Simulation summary

Compound & Symmetry & Theory & Result \\
\hline
BiCmO$_3$ & C2/m, monoclinic & r2SCAN & m$_e$*[010] 0.43 m_0; electron effective mass at 11° from [10−1] 0.46 m_0; electron effective mass at 30° from [101] 0.72 m_0 \\
Na2AgCuF8 & P-1 & r2SCAN & electron effective mass at 3° from [1−10] 1.6 m_0; electron effective mass at 3° from [11−1] 5.7 m_0 \\
SrMgCr2O8 & P-3m1 & r2SCAN & conduction-band effective mass parallel to the ab plane 5.0 m_0; electron mass parallel to the c-axis 10 m_0 \\
NaAmP$_2$S$_6$ & P-1, triclinic & r2SCAN & electron effective mass at 6° from [101] 7.1 m_0; electron effective mass at 19° from [1−10] 11 m_0; electron effective mass at 15° from [11−1] 23 m_0 \\
C$_4$H$_7$ON & P-1, triclinic & r2SCAN+rVV10 & electron effective mass at 13° from the normal to the bc plane 2.3 m_0; electron effective mass at 18° from [01−1] 11 m_0; electron effective mass at 7° from [011] 16 m_0 \\
BaSbS$_2$F & P4/nmm, tetragonal & r2SCAN & conduction-band effective mass parallel to the ab plane 0.12 m_0; electron mass parallel to the c-axis 31 m_0 \\
AgCuRe$_2$O$_8$ & C2/m, monoclinic & r2SCAN+rVV10 & m$_e$*[010] 1.4 m_0; electron effective mass at 17° from [10−1] 1.9 m_0; electron effective mass at 3° from [101] 8.4 m_0 \\
FrNa2NbSe4 & I-42m & r2SCAN+rVV10 & conduction-band effective mass parallel to the ab plane 1.2 m_0; electron mass parallel to the c-axis 0.85 m_0 \\
InSb$_2$S$_4$I & C2/m, monoclinic & r2SCAN+rVV10 & m$_e$*[010] 0.19 m_0; electron effective mass at 6° from the a axis 0.43 m_0; effective mass of electrons at an angle of 6° to the normal of the ab plane 0.84 m_0 \\
FePdSbO$_6$ & P-31c, trigonal & r2SCAN+U & conduction-band effective mass parallel to the ab plane 2.9 m_0; electron mass parallel to the c-axis 4.0 m_0 \\
NaBr$_7$ & P-1, triclinic & r2SCAN+rVV10 & m$_e$* (6° from [001]) 0.32 m_0; m$_e$* at 13° from the (010) plane normal 5.4 m_0; electron effective mass at 27° from [1−10] 14 m_0 \\
Na$_3$AmI$_6$ & C2, monoclinic & r2SCAN+rVV10 & electron effective mass at 8° from [101] 5.7 m_0; m$_e$*[010] 23 m_0 \\